| Compound | Space group | Method | Result | measured |
|---|---|---|---|---|
| LiRaPo2 | P4/nmm | r²SCAN+rVV10 | ε<sub>2</sub>^inter(3 eV) 2.3; ε<sub>2</sub>^inter(5 eV) 9.4 | - |
| Rh<sub>3</sub>Ta<sub>2</sub>Ti | Cmmm, No. 65 | DFT (r2SCAN) | V/N 15.3 Å³/atom | - |
| Al<sub>3</sub>Ba<sub>2</sub>O<sub>6</sub>F | P-1, No. 2 | DFT (r2SCAN) | m<sub>h</sub>* along b 6.2 m_e; hole mass 4° off the ab-plane normal 7.1 m_e; effective hole mass along a direction 14° from the a axis 16 m_e | - |
| PdRu<sub>5</sub>Zr<sub>6</sub> | Immm, No. 71 | DFT (r2SCAN) | interband ε<sub>2</sub> averaged over 800–2500 nm 41 | - |
| AlGa<sub>2</sub>Sc | P4/mmm, No. 123 | DFT (r2SCAN) | ε<sub>2</sub>^inter(0.5 eV) 11; ε<sub>2</sub>^inter(0.75 eV) 9.1; ε<sub>2</sub>^inter(1 eV) 14; ε<sub>2</sub>^inter(1.25 eV) 16; ε<sub>2</sub>^inter(1.5 eV) 30; ε<sub>2</sub>^inter(2 eV) 44 | - |
| Ga<sub>2</sub>Ni<sub>2</sub>La | Fddd, No. 70 | DFT (r2SCAN) | electronic DOS at the Fermi energy 0.70 per eV per atom | - |
| Pt<sub>2</sub>YCa | Amm2, No. 38 | DFT (r2SCAN) | interband ε<sub>2</sub> averaged over 800–2500 nm 15 | - |
| W<sub>2</sub>AgO<sub>2</sub>F<sub>9</sub> | P2/c, No. 13 | r²SCAN + spin-orbit coupling | valence-band spin splitting 0.00 meV; valence-band spin-splitting constant 0.00 eV Å; conduction-band spin splitting 0.00 meV; conduction-band spin-splitting coefficient α 0.00 eV Å | - |
| MgEuF<sub>4</sub> | Cmcm, No. 63 | DFT (r2SCAN) | shear modulus 32.4 GPa; modulus of elasticity 81.6 GPa; ν 0.26; mass density 5.20 g/cm^3; bulk modulus 50.6 GPa; Ranganathan–Ostoja-Starzewski anisotropy index 1.9 | density 5.21 g/cm³ (X-ray density, X-ray powder diffraction) |
| SrZnB2O5 | C2 | DFT (r2SCAN) | mean Bader charge on strontium atoms 1.68 e; mean Bader charge on zinc atoms 1.35 e; mean Bader charge on boron atoms 2.41 e; mean Bader charge on oxygen atoms -1.57 e | - |
| AgMn6(P3O10)(P2O7)2 | P21/m | r²SCAN+U | density of states effective mass for electrons 0.91 m_e; N<sub>c</sub> at 300 K 2.2e+19 cm⁻³; energy of the next same-spin conduction band above the lowest conduction band 0.02 eV; energy of the opposite-spin conduction band minimum above the CBM 0.02 eV; effective mass of holes 3.6 m_e; m<sub>dh</sub>* 1.7 m_e | - |
| CH10AlFN2O6P2 | Cmcm | r²SCAN+rVV10 | energy above the ground-state hull 0.0 meV per atom; cohesive energy E<sub>c</sub> 4.46 eV per atom; mass density 1.97 g/cm^3 | - |
| Ir<sub>3</sub>Rh<sub>3</sub>V<sub>2</sub> | P-6m2, No. 187 | DFT (r2SCAN) | mean Bader charge on vanadium atoms 1.34 e; mean Bader charge on rhodium atoms -0.32 e; mean Bader charge on iridium atoms -0.58 e | - |
| Mg3BiN | C2/m | DFT (r2SCAN) | number of electrons in occupied 6s states per Bi atom 1.9; E<sub>F</sub>-referenced center of mass of the occupied Bi 6s partial DOS -11.42 eV; number of electrons in occupied 6p states per Bi atom 4.3; E<sub>F</sub>-referenced center of mass of the occupied Bi 6p partial DOS -3.09 eV; number of electrons in occupied 2p states per N atom 5.1; E<sub>F</sub>-referenced center of mass of the occupied N 2p partial DOS -3.29 eV | - |
| Al<sub>2</sub>Mg<sub>9</sub>Ba | I4<sub>1</sub>/amd, No. 141 | DFT (r2SCAN) | enthalpy of formation -0.08 eV per atom | - |
| Sn<sub>2</sub>Ni<sub>3</sub>Zr<sub>2</sub> | R3m, No. 160 | DFT (r2SCAN) | number of electrons in occupied 4d states per Zr atom 3.2; E<sub>F</sub>-referenced center of mass of the occupied Zr 4d partial DOS -2.69 eV; number of electrons in occupied 3d states per Ni atom 8.9; E<sub>F</sub>-referenced center of mass of the occupied Ni 3d partial DOS -2.13 eV; number of electrons in occupied 5s states per Sn atom 1.3; E<sub>F</sub>-referenced center of mass of the occupied Sn 5s partial DOS -8.48 eV | - |